Simulation summary

HSE03 predicts that Hf3Zr2MnGaSb2 (Amm2, #38) (AFM, alternating (100) planes) has a total magnetic moment per atom of 0.00 μB/atom.
LDA predicts that Cr2FeGaN (P4/mmm, #123) has a total magnetic moment per atom of 0.28 μB/atom.